First-principles data

Within PBEsol ΔSCF on r²SCAN+rVV10 geometries, an O atom (bonded to 2 Si of the surface; O-surface Si 1.65 to 1.67 Å) of reacted RuO4 (split into ORu (on Si) and 3 × O (on Si)) on (2×1)-reconstructed Si(100) surface with one Si–NH₂ and one Si–H per dimer, all Si–NH₂ on the same side of the row (coverage 0.85 per nm²) (remark: its lab check passed, but had no case like this; other products may be lower) is found to have a BE(O 1s) relative to E_vac of the surface prior to adsorption (single-line experimental calibration) of 535.43 eV.
Within HSE06 ΔSCF on r²SCAN+rVV10 geometries, an O atom (in C11H10Co2O5; bonded to C; one of 5 alike) of the adsorbed product of the step CCTBA → CO* + C11H10Co2O5* (CCTBA dissociates at its Co-C bond) on pristine (0001) facet of α-phase Al₂O₃ (coverage 0.73 per nm²) (remark: its lab check passed, but had no case like this; the product may have lower forms; less sure, as electrons probably drifted into a level that the hole pulls down) is found to have a BE(O 1s) relative to E_vac of the surface prior to adsorption (single-line experimental calibration) of 538.24 eV and an O 1s core-level shift with respect to the substrate line of 3.00 eV.
A surface O atom (bonded to 2 H and Ti; donating an H bond to Br, donating an H bond to O; 0.1 Å above the adsorbate-free surface's top heavy atom) beside reacted HBr (split into Br (with no bond to the surface) and H (on O)) on hydroxylated anatase TiO₂ (001) facet with 4.7 singly coordinated OH groups per nm² (coverage 0.78 per nm²) was studied in HSE06 ΔSCF on r²SCAN+rVV10 geometries (remark: its lab check passed, but had no case like this; the real surface's full reconstruction is left out; other products may be lower), where its BE(O 1s) relative to E_vac of the surface prior to adsorption (single-line experimental calibration) equals 537.51 eV and its O 1s core-level shift with respect to the substrate line equals 1.75 eV.
An O atom (in C10H10O3Sc; bonded to 2 O) of the adsorbed product of the step O-Sc(C5H5)2* + O3 → O-Sc(C5H5)(C5H5O3)* (earlier: ScCp3 binds at O-H and loses Cp as CpH) on α-cristobalite SiO2(101) with 4.9 single silanols per nm² (coverage 0.61 per nm²) was studied in HSE06 ΔSCF on r²SCAN+rVV10 geometries (remark: its lab check passed, but had no case like this; the product may have lower forms; less sure, as electrons probably drifted into a level that the hole pulls down), where its BE(O 1s) relative to E_vac of the surface prior to adsorption (single-line experimental calibration) equals 539.91 eV and its O 1s core-level shift with respect to the substrate line equals 1.96 eV.